{"formula": "AlPd8P2", "sg": "C2/m, monoclinic", "xc": "r2SCAN meta-GGA", "N(E_F) [per eV per atom]": 0.32}
{"formula": "InHg2Zr", "sg": "P4/mmm, tetragonal", "xc": "r2SCAN meta-GGA", "N(E_F) [per eV per atom]": 0.35}
{"formula": "Pt2IrMg3La3", "sg": "P-62m, hexagonal", "xc": "r2SCAN meta-GGA", "remark": "metallic, and in good metals electrons carry most of the heat", "Pugh's ductility index (B/G)": 3.02, "longitudinal sound velocity v_L [km/s]": 3.61, "transverse speed of sound [km/s]": 1.73, "mean sound speed [km/s]": 1.95, "Debye temperature θ_D [K]": 203, "amorphous limit of the lattice thermal conductivity [W/m-K]": 0.48}
{"formula": "Y2RaSi3O10", "sg": "P2_1/m, monoclinic", "xc": "r2SCAN meta-GGA", "avg. Bader vol. (Ra) [Å³]": 28.1, "avg. Bader vol. (Y) [Å³]": 12.7, "avg. Bader vol. (Si) [Å³]": 2.8, "avg. Bader vol. (O) [Å³]": 15.9}